Calculated properties

Q: What does GGA-PBE give for Mg2CdZn5O8 (space group R3m)?
A: The orientationally averaged effective hole mass (harmonic average) is 0.733 m0.